First-principles data

MnCuLaSrO₆ (R3) / r²SCAN+U / heat of formation: -2.37 eV/atom
GaLa₃P₄ (Pmn2₁) / r²SCAN+rVV10 / atomic volume: 26.0 Å³ per atom
(112)-oriented FeMnAs surface (Cmc2₁) / r2SCAN / surface energy σ: 0.90 J m-2
Al₁₃In₆Sc₂Mn₃O₃₆ (Cm) / r2SCAN / highest magnetic moment on any atom: 2.96 μB / magnetisation μ0M: 0.08 T / energy of the lowest non-ferromagnetic order relative to the ferromagnetic state: -213 meV per magnetic atom
Ag2Zn3SiAs4 (P1) / r²SCAN+rVV10 / heat of formation: -0.12 eV/atom
MnInO₅As (P2₁/c) / r²SCAN+U+rVV10 / atomic volume: 12.0 Å³ per atom
Au₂PtO₅ (Pmma) / r2SCAN (remark: the magnetic order is undecided) / highest magnetic moment on any atom: 0.21 μB / magnetisation μ0M: 0.03 T / magnitude of the spin polarisation P at the Fermi energy: 13 % / energy of the lowest non-ferromagnetic order relative to the ferromagnetic state: -0.2 meV per magnetic atom
ErRu3O9 (R-3m) / r2SCAN / heat of formation: -1.58 eV/atom
GaPdS₃ (P2/c) / r²SCAN+rVV10 / calculated band gap Eg: 0.38 eV
Fe₆MoTa₂ (I4₁/amd) / r2SCAN / atomic volume: 13.3 Å³ per atom
GaInFeYN₄ (R3m) / r2SCAN / magnetization M: 0.00 μ_B/atom
SiNBr (Pca2₁) / G0W0 from r²SCAN (with r²SCAN's spin-orbit coupling added) / calculated direct bandgap Eg,dir (G0W0 with SOC): 6.91 eV / calculated difference between the direct and fundamental band gaps (G0W0+SOC): 0.00 eV
AgCsF₃ (I4/mcm) / HSE06 / calculated Eg^dir: 1.99 eV
AlSc₃O₆ (R3̄) / r2SCAN / atomic volume: 11.0 Å³ per atom
MoTaRhO₇ (C222₁), no spin / r²SCAN+rVV10 / heat of formation: -2.16 eV/atom
(111)-oriented InBiO₃ surface (P1̄) / r2SCAN / surface energy σ: 0.75 J m-2